Simulation summary

When a surface Zn atom (bonded to 4 O; 1.7 Å below the adsorbate-free surface's top heavy atom) beside reacted ZnEt2 (split into C2H5Zn (on O) and C2H5 (on In)) on bare a-InGaZnO$_4$ surface (adsorbed at a surface density of 0.86 × 10¹⁴ per cm²) is calculated with r²SCAN+rVV10 (remark: one small patch, and a learned potential made the glass; other products may be lower), the shortest Zn–O bond is 1.87 Å and the longest Zn–O bond length is 2.24 Å.